Calculated properties

When O2Se (space group Cc) is calculated with r2SCAN+rVV10 (remark: elastically unstable), the density is 3.97 g cm⁻³. When O2Se (selenolite, tetragonal, P42/mbc) is measured, the density is 4.161 g/cm³ (299 K, X-ray diffraction).